Calculated properties

crystal; space group; case; theory; remark; result
KBiSn2O6; P4/mmm; -; DFT (r2SCAN); doubtful; harmonic average of the effective mass of holes over crystal directions 1.616 m₀
BaSrRu2O6; P4/mmm; -; DFT-LDA; -; magnetic moment 0.3 Bohr magnetons per atom
ordered Ge0.5Si2.5N4; Pm; +1.6% biaxial strain in the (001) plane; DFT (PBEsol); -; "cell parameter a 7.801 angstrom; lattice constant b 2.986 angstrom; lattice constant c 7.662 angstrom; density ρ 3.510 g/cc; average nearest-neighbor distance 1.748 angstrom; smallest first-neighbour distance of silicon 1.721 angstrom"
Ge2As2Te5; P-3m1; +1% uniaxial strain along [11-20]; HSE06@PBE; doubtful: the k-points may have missed a band edge, or a crossing of bands; theoretical energy band gap 0.5 eV
ordered Ge0.75Si0.25O2; C2; +3% uniaxial strain along [100], other dimensions held; DFT (PBE); -; conduction-band effective mass 0.53 m₀
BaH2; Pnma; -; HSE06@PBE; -; theoretical lowest direct band-gap energy E_dir 4.439 eV
NiAs-type NbS; -; -; DFT-LDA; without LO-TO splitting; top zone-centre optical mode 408 1/cm
HfSeTe; -; freestanding sheet, +2.4% biaxial strain in its plane; DFT (PBE); -; electron work function 4.9 eV
AgCrS2; C2/m; -; AM05; -; magnetic moment 0.0 Bohr magnetons per atom
Fe3NiB4; Imm2; +1.2% biaxial strain in the (010) plane; SevenNet-l3i5 (machine-learned potential); -; "elastic strain energy 1.762 meV per atom; mean biaxial stress (tension positive) 2.805 GPa"
MnFeNi6; P4/mmm; -0.5% biaxial strain in the (001) plane; PET-OMat-S (machine-learned potential); -; "elastic strain energy 0.403 meV per atom; mean biaxial stress (tension positive) -1.169 GPa"
paraelectric RbH2PO4; I-42d; -; DFT (r2SCAN); -; relative energy vs. the P21/c polymorph 1.07 meV per atom